orthorhombic ZnCdSSe (space group No. 25), silver-on-cadmium substitution (AgCd), 1/8 substitution by PBE → energy of substitution 1.72 eV
AuLiTe4 (space group P2/c), (010) surface, 4.4 Å film by PBE → ionization potential 4.97 eV
(11-20) rhombohedral AlInPAs surface (space group No. 160), 6.1 Å slab by HSE06 → electron affinity (EA) 4.66 eV
(100) tetragonal Al4GaP5 surface (space group No. 82), 13.1 Å slab by HSE06@PBE → ionization potential 5.98 eV
TaCoW2 (space group F-43m), neutral Ta vacancy, 32-atom cell by PBEsol (remark: not the ground state) → electronic DOS in a window of about ±0.4 eV centered on the Fermi energy 0.860 states/eV per atom, spin polarization ratio near the Fermi energy 3.35 %, net magnetic moment of the simulation cell (spin only) 9.484 μ_B, largest on-site spin moment 1.250 μ_B
In3AlAs3Sb (space group R3m), neutral Sb-on-As antisite (site 3 of 3), 32-atom cell, from the pure elements by PBE+D4 (remark: doubtful: it includes the strain energy of another functional's geometry) → defect formation enthalpy ΔHf 0.31 eV
4H-SnS2 (space group No. 186), isolated sheet, 1-layer by LDA → harmonic mean of the directional hole effective masses 0.437 m_e
tetragonal Sc2Si3N4O3 (space group No. 113) by MACE-MPA-0 (machine-learned potential) → average volume per atom 11.4 Å^3/atom
trigonal HfSSe (space group No. 156), neutral selenium vacancy (VSe), 27-atom cell, chemical potentials of the pure elements by PBE+D3(BJ) → defect formation enthalpy ΔHf 3.45 eV
B1 PbTe, neutral lead self-interstitial (Pb_i), 32-atom simulation cell by PBEsol → maximum host-atom displacement Δr_max 0.342 Å
(110) tetragonal MoWSi4 surface (space group No. 123), 4.6 Å slab by PBE → nearest-neighbor distance averaged over all atoms 2.538 Å, distance between the top and bottom atomic planes of the slab 2.641 Å, closest atom–atom distance 2.518 Å
orthorhombic TaScB4 (space group No. 47), neutral boron vacancy (VB) (site 2 of 2), 24-atom simulation cell by optB88-vdW → electronic DOS in a window of about ±0.4 eV centered on the Fermi energy 0.212 states/eV per atom